DFT results

1. MoSi2-type FeAl2 (I4/mmm, no. 139), neutral C_i, 27-atom cell, μ_i = μ_i(pure element): MS2 (remark: doubtful: it includes the strain energy of another functional's geometry) ΔE_f 3.14 eV
2. La4Hf2ZrO12 (R-3, no. 148): MACE-MPA-0 (machine-learned potential) θ_D from the mean sound velocity 424.2 K
3. HfTiSi4 (Amm2, no. 38), Ga_Si (site 3 of 4), with 5% gallium: GGA-PBEsol D(E) averaged from about 0.4 eV below to about 0.4 eV above E_F 0.256 states/eV per atom
4. GdCl3(0001) (P63/m, no. 176), film thickness 4.0 Å: revPBE maximum local spin moment 7.052 Bohr magnetons
5. ZrAs (Fm-3m), neutral Zr vacancy, 32-atom cell, Zr-rich: LDA ΔE_f 2.03 eV
6. V2CO2, 2D sheet: GGA-PBEsol work function Φ 5.31 eV
7. AlInO3(11-20) (R3c, no. 161), film thickness 10.3 Å: HSE06@PBE calculated lowest direct band-gap energy E_dir 3.379 eV
8. RhCo2Pt3(101) (P4/mmm, no. 123), film thickness 10.6 Å: GGA-PBE surface formation energy 2.00 J m-2